Simulation summary

According to PBEsol, interstitial O at the 104° (2 3̄ 5)/(1̄ 0 1̄) asymmetric grain boundary in MnP-type NiSi (site ranked 19 of 156 by stability with a machine-learned interatomic potential (1 = most stable), 0.79 solute atoms/nm²) (remark: not checked against measurements; may depend on the cell's size) has an energy of segregation from the most favourable site in bulk NiSi (negative if exothermic) of -1.10 eV.